First-principles data

r2SCAN molecular dynamics predicts that the recoil ejection of Cl from the surface of initially clean a-HfO₂ carrying 0.8 HCl per square nanometre (PKA: outermost Cl with 1 Cl–Hf bond to the surface, E_PKA = 6.135 eV, direction: outward normal, cell: 1.19 nm², temperature: 0 K, one trajectory) (remark: a learned potential made the glass) has an upward displacement of the Cl atom at 10.3 fs of 0.58 angstrom, an upward displacement of the Cl atom at 19.3 fs of 1.03 angstrom, an upward displacement of the Cl atom at 29.8 fs of 1.51 angstrom, an upward displacement of the Cl atom at 41.8 fs of 2.00 angstrom, an upward displacement of the Cl atom at 55.3 fs of 2.51 angstrom and an upward displacement of the Cl atom at 70.3 fs of 3.02 angstrom. r2SCAN+rVV10 gives HBr adsorption on AlN(0001) with F coverage of three quarters relative to the top Al atoms (molecular adsorption, coverage 1.00 nm⁻²) (remark: not checked against measurements; the slab has an unscreened polarization field; at best metastable, as a reacted form is lower in r2SCAN+rVV10; a bond of the surface opens) a binding energy to the surface (negative if bound) of -1.13 eV. HSE06 on r2SCAN geometries predicts that a Ga atom (bonded to 4 O; 3.24 Å from the defect) at interstitial H (charge +1; as a hydroxyl; nearest metals Ga at 2.4 Å, Ga at 2.4 Å, Ga at 2.4 Å, Ga at 2.5 Å and Ga at 2.9 Å) in amorphous Ga-Zn oxide (Ga:Zn = 5:1) (remark: such values missed their lab check; a learned potential made the glass) has a quadrupole interaction constant C_Q of the ⁷¹Ga nucleus of -11.4 MHz. rev-vdW-DF2 gives the band of the umbrella of CH3 bonded to C (mixed with the antisymmetric deformation of CH3 bonded to C; the lower in wavenumber of 2 such; one mode per cell) at the reacting site before the step Et* + H* → C2H6 (earlier: C2H6 dissociates at a bond to H) on bare Mo(110) surface (1.1 nm² surface cell) (remark: such values missed their lab check in r2SCAN+rVV10) a vibrational frequency in the harmonic approximation of 1380 cm-1. PBE0-D3(BJ)//ωB97X-D3(BJ) gives the unimolecular gas-phase decomposition of Sb(NCO)₃ to Sb(NCO)₂ + NCO (remark: not checked against measurements) a ΔE_diss(0 K) of 3.35 eV. HSE06 on r2SCAN geometries gives an In atom (bonded to 4 O at 2.03 to 2.15 Å) in amorphous InZnO_x (In/Zn = 5/1) (defect-free, melt-quenched sample 7) (remark: such values missed their lab check, which had only other elements; a learned potential made the glass) a C_Q (e²qQ/h) of ¹¹⁵In of -257 MHz. rev-vdW-DF2 predicts that an ordered monolayer of the thiol C6H5F9S (R-SH → RS* + H*, R = 1H,1H,2H,2H-perfluorohexyl, H* on a surface anion) on clean monoclinic ZrO₂(-111) (remark: this kind of calculation missed its lab check; at one density or more, protons moved, so the layer isn't quite the equation's product) has an optimal packing density in terms of energy per molecule, comparing 2.25 and 3.38 of 2.25 molecules/nm². HSE06 predicts that the carbon-carbon pair (C_Ge–C_Ge) in diamond-cubic germanium (total magnetization (μB): 1 for q = -1, 0 for q = -2) (remark: the spin is unsure; the pair isn't bound at some charges; such energies were too low in their lab check) has a vertical photoionization energy for electron emission from charge state -2 of 0.27 eV, an Eem for hole capture at q = -2 (vertical, if radiative) of 0.52 eV and a vertical absorption energy for exciting a valence band electron to the defect at charge -1 of 0.78 eV. optB86b-vdW on r2SCAN geometries gives a substitutional scandium impurity (Sc_Cu) in copper in Fm-3m (remark: not checked against measurements) an E_sol(Sc) vs. bulk Sc of -0.31 eV. r2SCAN ΔSCF on r2SCAN+rVV10 geometries predicts that a C atom (bonded to 3 H and C; one of 6 alike) of intact adsorbed La(iPrCp)3 on silanol-terminated SiO₂ (α-cristobalite, (101) face) with 4.9 single ≡Si–OH sites per nm² (surface coverage 0.61 nm⁻²) (remark: not checked against measurements) has a core-level C 1s binding-energy shift (relative to C bonded to 3 H and C in gaseous La(iPrCp)3, a mean over 6 such atoms) of -0.41 eV, an initial-state part of the C 1s shift (relative to C bonded to 3 H and C in gaseous La(iPrCp)3, a mean over 6 such atoms) of -0.04 eV and a final-state (screening) part of the C 1s shift (relative to C bonded to 3 H and C in gaseous La(iPrCp)3, a mean over 6 such atoms) of -0.37 eV. harmonic transition-state theory on r2SCAN+rVV10//rev-vdW-DF2 gives the reaction Al(dmap)* → Al* + dmap* on Al-terminated NiAl(100) (dmap: 1-dimethylamino-2-propoxide) (remark: the same calculation in rev-vdW-DF2 missed its lab check on barriers; DFT didn't follow the whole path) a lg(k_fwd/s⁻¹) at 200 °C of -0.9, a lg(k_fwd/s⁻¹) at 300 °C of 1.5, a lg(k_fwd/s⁻¹) at 400 °C of 3.2 and a log10 of the backward rate constant in site⁻¹ s⁻¹ at 300 °C and unit coverages of -1.0. optB88-vdW//rev-vdW-DF2 gives the reaction Ir(hfac)(CO)2* → Ir(CO)2* + hfac* on Ir(111) precovered with 11.2 Al per nm² (1.61 nm² cell, hfac: hexafluoroacetylacetonate) (remark: the same calculation in rev-vdW-DF2 missed its lab check on clean surfaces' barriers; the surface itself rearranges; it may split as it lands; the search may have missed a lower arrangement of the layer; the saddle is mainly another motion than the bond's breaking; further bonds break past the saddle) an activation energy from the adsorbed reactant of 0.16 eV. PBEsol on r2SCAN geometries gives tantalum interstitial in methylated silica glass (SiCOH) with two methyls per three silicon atoms (εF = Eg/2, referenced to the VBM) (remark: not checked against measurements; the glass is a bond-switching model; a higher charge may be more stable) a preferred charge state of 1 e. r2SCAN gives a Zn atom (bonded to 4 O at 1.98 to 2.02 Å) in amorphous InZnO_x (In/Zn = 2/1) (defect-free, melt-quenched sample 6) (remark: such values missed their lab check; a learned potential made the glass) a ⁶⁷Zn quadrupolar coupling constant C_Q of 20.9 MHz and an EFG tensor asymmetry of 0.09. HSE06 on r2SCAN geometries predicts that an In atom (bonded to 6 O at 2.08 to 2.33 Å) in amorphous InGaO_x (In/Ga = 1/2) (defect-free, melt-quenched sample 3) (remark: such values missed their lab check, which had only other elements; a learned potential made the glass; the sign means little, as η is near 1) has a C_Q (e²qQ/h) of ¹¹⁵In of 258 MHz. transition-state theory on RPBE with r2SCAN+rVV10's prefactor gives a single nitrogen adatom on a bare TiC(100) surface (remark: the same calculation in r2SCAN+rVV10 missed its lab check on barriers) a surface-diffusion hop rate per path, lowest-barrier direction, 25 °C of 0.13 s⁻¹, a surface-diffusion hop rate per path, lowest-barrier direction, 100 °C of 67 s⁻¹, a surface-diffusion hop rate per path, lowest-barrier direction, 250 °C of 89000 s⁻¹ and a surface-diffusion hop rate per path, lowest-barrier direction, 400 °C of 4.9e+06 s⁻¹.